Cd2Sc2O5 [Cm] was studied in DFT-r2SCAN, where its density equals 5.61 g/cm³, its energy above competing phases equals 42 meV/atom and its cohesive energy equals 5.37 eV/atom.
Sr2Fe3PoO6 [#121] was studied in DFT-HSE06, where its calculated least direct gap equals 2.21 eV and its calculated band gap with spin-orbit coupling equals 1.43 eV.
LaYFe2Si2 [#129] (double counting: fixed, bands: r2scan, kelvin: 600) was studied in r2SCAN+DMFT at 600 K with a fixed double counting, where its magnetic ions' share of the states at the poorer edge of the gap by DMFT, taken as 0 if there is no gap or a wide band sets it equals 0.00 %.
Within r2SCAN+rVV10, La2RuZn2Si3 [#38] is found to have an energy of formation of -0.6 eV per atom.
Within DFT-r2SCAN, the (221) face of Ti2VGa [#63] is found to have a work function of 4.2 eV.
CuV2S4 [#227] was studied in DFT-PBEsol, where its density equals 4.33 g/cm³, its energy above competing phases equals 89 meV/atom and its states at Fermi level equals 0.63 per eV per atom. Experimentally, CuV2S4 (Fd-3m) has a density of 4.12 g/cm³ (spinel, X-ray density).
Within DFT-r2SCAN, CaMg5Bi3 [P312] is found to have an energy of formation of -0.4 eV per atom.
MnGeS3 [#122] was studied in r2SCAN+rVV10, where its net moment equals 0.0 μB per atom.